{"compound": "beta-silicon nitride", "space_group": "P6_3/m, #176", "system": "defect pair of C replacing Si and P replacing Si, C1 geometry, q = -1", "method": "HSE06 at r²SCAN's lattice", "length of the shortest P–N bond at the defect center [angstrom]": 1.536, "mean C–N distance (defect C to 3 N neighbours) [angstrom]": 1.510}